First-principles data

Zn on Si's site next to a vacancy of Si in diamond cubic Si (space group Fd-3m) (in its lowest form at each charge) was studied in DD-r2SCAN (remark: the spin is unsure), where its transition level above valence band (-1/-2) equals 0.87 eV, its pressure coefficient of the transition level's height above the valence band (-1/-2) equals 86 meV/GPa and its pressure coefficient of the transition level's depth below the conduction band (-1/-2) equals -103 meV/GPa.

a Si dangling bond (backed by two Ge and one Si) with added S near the interface of HfO2/SiO2 on Si0.75Ge0.25(001) strained to Si (0.6 Å into the Si0.75Ge0.25 from interface 4, the lower (001) face of Si0.75Ge0.25 against SiO2) was studied in HISS (remark: one site in one model; shallow levels aren't counted; a lower structure may be missing; the passivant also bonds to other atoms), where its stable charge across the gap of Si0.75Ge0.25 equals -1 e.